Calculated properties

| Compound | Symmetry | Case | Functional | Remark | Electron affinity [eV] | experiment |
|---|---|---|---|---|---|---|
| rhombohedral SnGeSTe(11-20) surface | R3m | 8.3-Å-thick slab | HSE06@PBE | - | 3.77 | - |
| trigonal Al<sub>2</sub>AsBi(11-20) surface | P3m1 | 6.4-Å-thick slab | B3LYP | - | 3.87 | - |
| trigonal Ga<sub>2</sub>NP(11-20) surface | P3m1 | 5.3-Å-thick slab | DFT-PBEsol | - | 4.40 | - |
| wurtzite AlP | P63mc | (11-20) surface, 9.6 Å film | DFT (LDA) | - | 4.14 | - |
| trigonal BiSbI<sub>6</sub> | P312 | nanosheet, 2L | PBE+D3(BJ) | - | 3.99 | - |
| trigonal In<sub>2</sub>AlSb<sub>3</sub>(11-20) surface | P3m1 | 6.8-Å-thick slab | DFT-PBEsol | - | 4.64 | - |
| rhombohedral Ga<sub>2</sub>TeSe | R3m | nanosheet, 1 ML | HSE06@PBE | doubtful | 3.54 | - |
| CdZn3S4 | - | (11-20) film, about 8 Å thick (on the ordered crystal's own axes) | DFT-r2SCAN | - | 3.67 | - |
| α-tin monosulfide(110) surface | - | 9.5-Å-thick slab | MS2 | - | 4.39 | SnS (Pnma): electron affinity = 3.65 eV (single crystal, 300 K, XPS and IPES) |
| orthorhombic ZrO<sub>2</sub> (zirconium dioxide) | Pca2<sub>1</sub> | (100)-oriented surface, 13.3-Å-thick slab | HSE06@PBE | - | 2.94 | ZrO2 (phase not stated): electron affinity = 2.4 eV |
| hexagonal Zn<sub>2</sub>SSe(10-10) surface | P6<sub>3</sub>mc | 10.1-Å-thick slab | PBE0@PBE | - | 3.17 | - |
| orthorhombic Zn<sub>5</sub>S<sub>3</sub>SeTe(100) surface | Imm2 | 3.9-Å-thick slab | LAK | - | 2.97 | - |
| rhombohedral K<sub>4</sub>ZnAs<sub>2</sub>(11-20) surface | R-3m | 8.5-Å-thick slab | PBE0@PBE | - | 2.16 | - |
| zinc-blende gallium antimonide(110) surface | - | 8.8-Å-thick slab | DFT (LDA) | - | 4.32 | electron affinity = 4.06 eV (single crystal, (110) face, photoelectric threshold minus gap) |
| KC | Immm | (100) surface, 9.3 Å film | DFT-PBEsol | - | 0.83 | - |
| Ga2NAs | P3m1 | (11-20) surface, 9.0 Å film | DFT (LDA) | - | 4.61 | - |
| orthorhombic HfZrO<sub>4</sub> (HZO) | Pmmn | (010)-oriented surface, 5.4-Å-thick slab | HSE06@PBE | - | 1.67 | - |
| rhombohedral B<sub>4</sub>N<sub>3</sub>P | R-3m | nanosheet, 5L | DFT-r2SCAN | doubtful | 2.95 | - |
| monoclinic MgZn<sub>3</sub>O<sub>4</sub>(010) surface | Cm | 4.9-Å-thick slab | DFT-r2SCAN | - | 3.67 | - |
| monoclinic HfZrS<sub>4</sub> | C2/m | nanosheet, 1 ML | PBE+D3(BJ) | - | 5.25 | - |
| matlockite-type PbFBr | - | nanosheet, 2L | DFT (LDA) | - | 4.68 | - |
| tetragonal InAlP<sub>2</sub>(100) surface | P-4m2 | 14.0-Å-thick slab | DFT-r2SCAN | - | 4.25 | - |
| trigonal InAlPSb(11-20) surface | P3m1 | 4.3-Å-thick slab | DFT-PBE | - | 3.74 | - |
| InGaAl2S6 | Cm | (010) surface, 7.4 Å film | DFT-PBE | - | 4.50 | - |